{"compound": "near-interface interstitial H atom in the Al2O3-on-GaN(0001) stack", "system": "Ga-face (0001) GaN against a-Al2O3, interface 1, 3.7 Å into the amorphous side, neighbours 1 O (charge +1) or 2 Al (charge -1)", "method": "DFT (r2SCAN)", "remark": "one site in one model; one charge is only metastable; its depth differs with its charge; the same calculation in HSE06 missed its lab check", "Fermi level position above the GaN VBM where the stable charge state changes between +1 and 0 [eV]": 3.85}